1. θ-Al2O3 (C2/m), interstitial H, charge +1, Cs symmetry, local vibrational mode: the 2nd highest of 2, a bend or wag of H across its bond to O: r2SCAN meta-GGA share of the mode's kinetic energy (on the defect's H) 0.86, share of the mode's kinetic energy (on an O 0.97 Å from the defect's H) 0.06
2. germanium-I, defect pair of substitutional aluminum and interstitial fluorine (Al_Ge–F_i), at the measured lattice, charge -2, C3v symmetry, local vibrational mode: the highest of 2, mainly a stretch of Al-F: r2SCAN meta-GGA share of the mode's kinetic energy (on the defect's F) 0.56, share of the mode's kinetic energy (on the defect's Al) 0.42, angle of the motion from a ⟨111⟩ direction (for the defect's F) 0 degrees
3. cubic yttrium(III) oxide (Ia-3), defect pair of substitutional aluminum on the yttrium site and the oxygen vacancy (Al_Y–V_O), charge +2, C1 symmetry, local vibrational mode: the highest of 3: r2SCAN meta-GGA (remark: the structure may be metastable in r2SCAN) share of the mode's kinetic energy (on the defect's Al) 0.34, share of the mode's kinetic energy (on an O 1.82 Å from the defect's Al) 0.25, share of the mode's kinetic energy (on an O 1.86 Å from the defect's Al) 0.07, share of the mode's kinetic energy (on an O 1.83 Å from the defect's Al, the higher in share of 2 such) 0.05, share of the mode's kinetic energy (on an O 1.83 Å from the defect's Al, the lower in share of 2 such) 0.03, share of the mode's kinetic energy (on a nearby O) 0.03
4. cubic indium(III) phosphide (F-43m), defect pair of substitutional beryllium on the indium site and a phosphorus antisite on the indium site (Be_In–P_In), charge +1, Cs symmetry, local vibrational mode: the 10th highest of 14 found about its light atoms, in a phonon gap: r2SCAN meta-GGA (remark: further local modes may be missing; the cell may be too small) share of the mode's kinetic energy (on a P 2.22 Å from the defect's Be, the higher in share of 2 such) 0.30, share of the mode's kinetic energy (on a P 2.22 Å from the defect's Be, the lower in share of 2 such) 0.28, share of the mode's kinetic energy (on the defect's Be) 0.12, share of the mode's kinetic energy (on a P 2.29 Å from the defect's Be) 0.02
5. wurtzite gallium(III) nitride (P6_3mc), nitrogen antisite on the gallium site (N_Ga), charge +3, Cs symmetry, local vibrational mode: the 6th highest of 6, mostly of atoms other than the defect's N, in a phonon gap: r2SCAN meta-GGA share of the mode's kinetic energy (on an N 1.40 Å from the defect's N, the higher in share of 2 such) 0.33, share of the mode's kinetic energy (on an N 1.31 Å from the defect's N) 0.23, share of the mode's kinetic energy (on an N 1.40 Å from the defect's N, the lower in share of 2 such) 0.13, share of the mode's kinetic energy (on a nearby N) 0.13, share of the mode's kinetic energy (on the defect's N) 0.03
6. wurtzite aluminium nitride (P6_3mc), defect pair of substitutional boron on the aluminum site and substitutional silicon on the aluminum site (B_Al–Si_Al), charge +1, C1 symmetry, local vibrational mode: the highest of 4: r2SCAN meta-GGA (remark: may lie within the host's longitudinal optical band) share of the mode's kinetic energy (on the defect's B) 0.31, share of the mode's kinetic energy (on an N 1.72 Å from the defect's Si) 0.25, share of the mode's kinetic energy (on the defect's Si) 0.08, share of the mode's kinetic energy (on an N 1.56 Å from the defect's B, the higher in share of 2 such) 0.05, share of the mode's kinetic energy (on an N 1.56 Å from the defect's B, the lower in share of 2 such) 0.04, share of the mode's kinetic energy (on an N 1.55 Å from the defect's B) 0.04
7. hexagonal lanthanum(III) oxide, defect pair of substitutional aluminum on the lanthanum site and substitutional germanium on the lanthanum site (Al_La–Ge_La), charge -1, C1 but nearly Cs symmetry, local vibrational mode: the highest of 4, mainly a stretch of O-Al: r2SCAN meta-GGA share of the mode's kinetic energy (on an O 1.77 Å from the defect's Al) 0.51, share of the mode's kinetic energy (on the defect's Al) 0.41, share of the mode's kinetic energy (on an O 1.79 Å from the defect's Al) 0.02, angle of the motion from the c axis (for the defect's Al) 65 degrees
8. bixbyite indium sesquioxide (Ia-3), defect pair of substitutional silicon on the indium site and substitutional silicon on the indium site (Si_In–Si_In), charge +2, C1 symmetry, local vibrational mode: the 4th highest of 8 found about its light atoms: r2SCAN meta-GGA (remark: further local modes may be missing) share of the mode's kinetic energy (on an O 1.69 Å from the defect's Si) 0.44, share of the mode's kinetic energy (on the defect's Si with the shorter distance to its nearest O) 0.24, share of the mode's kinetic energy (on the defect's Si with the longer distance to its nearest O) 0.08, share of the mode's kinetic energy (on an O 1.68 Å from the defect's Si) 0.08, share of the mode's kinetic energy (on an O 1.67 Å from the defect's Si) 0.05, share of the mode's kinetic energy (on an O 1.70 Å from the defect's Si) 0.02
9. o-hafnium dioxide (Pca2_1), defect pair of substitutional fluorine on the oxygen site and substitutional silicon on the hafnium site (F_O–Si_Hf), charge +1, at a 3-fold site of O, C1 symmetry, local vibrational mode: the 3rd highest of 3, mostly of atoms other than the defect's Si and F: r2SCAN meta-GGA share of the mode's kinetic energy (on an O 1.64 Å from the defect's Si) 0.39, share of the mode's kinetic energy (on an O 1.62 Å from the defect's Si) 0.29, share of the mode's kinetic energy (on an O 1.63 Å from the defect's Si) 0.18, share of the mode's kinetic energy (on an O 1.71 Å from the defect's Si) 0.07, share of the mode's kinetic energy (on the defect's Si) 0.02
10. 2H-molybdenum(IV) sulfide (P6_3/mmc), defect pair of substitutional fluorine on the sulfur site and substitutional oxygen on the sulfur site (F_S–O_S), 2H polytype, at the measured lattice, charge +1, C3v symmetry, local vibrational mode: the 2nd highest of 3, 2-fold degenerate: r2SCAN meta-GGA share of the mode's kinetic energy (on the defect's O) 0.88, share of the mode's kinetic energy (on a Mo 2.04 Å from the defect's O, the highest in share of 3 such) 0.04, share of the mode's kinetic energy (on a Mo 2.04 Å from the defect's O, the 2nd highest in share of 3 such) 0.04, share of the mode's kinetic energy (on a Mo 2.04 Å from the defect's O, the 3rd highest in share of 3 such) 0.04
11. rutile SnO2 (P42/mnm), N on O's site next to Ta on Sn's site, charge 0, Cs symmetry, local vibrational mode: the only one: r2SCAN meta-GGA share of the mode's kinetic energy (on the defect's N) 0.79, share of the mode's kinetic energy (on a nearby O) 0.06, angle of the motion from the c axis (for the defect's N) 58 degrees
12. zinc-blende gallium(III) phosphide (F-43m), defect pair of substitutional silicon on the gallium site and substitutional silicon on the gallium site (Si_Ga–Si_Ga), charge 0, Cs symmetry, local vibrational mode: the 4th highest of 6, shared by the defect's Si and Si: r2SCAN meta-GGA (remark: the structure may be metastable in r2SCAN) share of the mode's kinetic energy (on the defect's Si with the longer distance to its nearest P) 0.43, share of the mode's kinetic energy (on the defect's Si with the shorter distance to its nearest P) 0.19, share of the mode's kinetic energy (on a P 2.26 Å from the defect's Si) 0.12, share of the mode's kinetic energy (on a P 2.28 Å from the defect's Si, the higher in share of 2 such) 0.08, share of the mode's kinetic energy (on a P 2.28 Å from the defect's Si, the lower in share of 2 such) 0.08, share of the mode's kinetic energy (on a P 2.27 Å from the defect's Si, the higher in share of 2 such) 0.04
13. rock-salt magnesia, defect pair of substitutional nitrogen on the oxygen site and substitutional titanium on the magnesium site (N_O–Ti_Mg), charge 0, C4v symmetry, local vibrational mode: the only one, mainly a stretch of Ti-N: r2SCAN meta-GGA share of the mode's kinetic energy (on the defect's N) 0.73, share of the mode's kinetic energy (on a Ti 1.89 Å from the defect's N) 0.09, angle of the motion from a ⟨100⟩ direction (for the defect's N) 0 degrees
14. cubic scandium(III) oxide (Ia-3), defect pair of substitutional nitrogen on the oxygen site and the scandium vacancy (N_O–V_Sc), charge +4, C1 symmetry, local vibrational mode: the 2nd highest of 5 found about its light atoms: r2SCAN meta-GGA share of the mode's kinetic energy (on the defect's N) 0.68, share of the mode's kinetic energy (on an O 1.25 Å from the defect's N) 0.17, share of the mode's kinetic energy (on an O 1.23 Å from the defect's N) 0.08, share of the mode's kinetic energy (on an O 1.28 Å from the defect's N) 0.07, angle of the motion from a ⟨110⟩ direction (for the defect's N) 22 degrees
15. 4H-SiC (P63mc), Mg on Si's site next to interstitial C, 4H polytype, charge +1, Cs symmetry, local vibrational mode: the 3rd highest of 8, mostly of atoms other than the defect's C and Mg: r2SCAN meta-GGA (remark: may lie within the host's longitudinal optical band) share of the mode's kinetic energy (on a C 1.89 Å from the defect's Mg) 0.66, share of the mode's kinetic energy (on a nearby Si) 0.07
16. beta-Ga2O3 (C2/m), N on O's site next to Zn on Ga's site, charge +3, at a 4-fold site of Ga and a 3-fold site of O, C1 but nearly Cs symmetry, local vibrational mode: the highest of 2: r2SCAN meta-GGA share of the mode's kinetic energy (on the defect's N) 0.60, share of the mode's kinetic energy (on an O 1.38 Å from the defect's N, the higher in share of 2 such) 0.20, share of the mode's kinetic energy (on an O 1.38 Å from the defect's N, the lower in share of 2 such) 0.19